DFT results

With LDA, we obtain for LiVRhTl (F-43m) (in the unit cell of LiTaRhTl) a calculated Eg^dir of 0.559 eV.